Computed values

r²SCAN predicts that the (10-11) surface plane of rhombohedral CaO₃V [No. 167] (outermost layer CaO, subsurface O and, on the other side, outermost layer O, subsurface V) has an average surface energy of 1.23 J m⁻² and a mean direction-averaged surface stress (tensile positive) of -2.3 N/m.
r2SCAN with HSE06 band edges predicts that substitutional magnesium on the copper site (Mg_Cu) in triclinic Cu₂S₃SeSnZn [No. 1] (Wyckoff position 1a (0.21, 0.74, 0.47)) has a charge-state transition level (+1/0) referenced to the VBM of 1.14 eV and a charge-state transition level (+1/0) under the CBM of 0.01 eV.
r²SCAN gives a dilute V solute in Ti2Ge3Si [Pmma] (remark: it replaces Ti; with a chemical potential of -1.33 eV for the replaced atom) an E_sol relative to the pure solute element of -0.07 eV.
r2SCAN+rVV10 gives the (0001) surface plane of rhombohedral silver(I) triflate (AgCSO₃F₃) [No. 148] (outermost layer 3 F, subsurface C) a work of cleavage of 9.5 meV/Å^2 and a scalar surface stress ½ Tr f (positive if tensile) of 0.0 N/m.
r²SCAN gives the (10-10) surface plane of hexagonal titanium aluminium carbide 312 (Ti₃AlC₂) [No. 194] (outermost layer half a plane of TiAl, subsurface TiC) a scalar surface stress ½ Tr f (positive if tensile) of 0.4 N/m.
HSE gives interstitial H in Zr3TiO8 [I-42m] a charge-state transition level (+1/0) referenced to the VBM of 4.11 eV, a charge-state transition level (+1/0) under the CBM of 1.02 eV, a charge-state transition level (0/−1) referenced to the VBM of 4.17 eV and a charge-state transition level (0/−1) under the CBM of 0.96 eV.
r2SCAN+rVV10 gives the (001) surface plane of monoclinic bismuth disulfide (BiS₂) [No. 12] (outermost layer S, subsurface Bi, from the bulk band edges) an E_vac − E_CBM of 3.81 eV.
r²SCAN predicts that the (110) surface plane of monoclinic FeS₄V₂ [No. 12] (outermost layer S, subsurface V) has a WF of 5.26 eV.
HSE gives the (001) surface plane of orthorhombic BaO₅Sr₂Ti [No. 71] (outermost layer Sr, subsurface 2 O, from the bulk band edges) an ionization potential (IP) of 2.69 eV.
r2SCAN on a learned potential's paths predicts that interstitial calcium (Caᵢ) diffusion in monoclinic calcium metavanadate (CaV₂O₆) [No. 12] (ion charge: 2, path: the easiest) has a migration energy of 0.82 eV.
r2SCAN+rVV10 gives a neutral antimony vacancy (V_Sb) in tetragonal ordered AlSb₀.₅P₀.₅ [No. 122] (Sb-rich conditions) a ΔEf of 4.10 eV.
DD-RSH-CAM predicts that a hydrogen interstitial (Hᵢ) in cubic ordered Ga₀.₈₇₅Al₀.₁₂₅As [No. 216] has a charge-state transition level (+1/−1) referenced to the VBM of 0.91 eV and a charge-state transition level (+1/−1) under the CBM of 0.73 eV.
HSE predicts that the (001) surface plane of monoclinic BiS₃Sc [No. 11] (outermost layer S, subsurface Bi, from the bulk band edges) has an ionization potential (IP) of 6.22 eV.
r²SCAN predicts that the (110) surface plane of tetragonal Ca₅MgZn₂ [No. 140] (outermost layer half a plane of Ca₂Mg₂, subsurface 2 Ca) has a scalar surface stress ½ Tr f (positive if tensile) of 0.3 N/m.
HSE predicts that the (100) surface of SnRuTe [P21/c] (ending in Te over Ru, from the bulk band edges) has an E_vac − E_CBM of 4.47 eV.
r2SCAN with HSE06 band edges gives substitutional nitrogen on the selenium site (N_Se) in monoclinic ordered AgGaSe₀.₅S₁.₅ [No. 5] (under the most favorable growth conditions for the defect) an E_f(q = +1, EF = E_VBM) of 3.74 eV, an E_f(q = 0, EF = E_VBM) of 2.92 eV and an E_f(q = -1, EF = E_VBM) of 3.50 eV.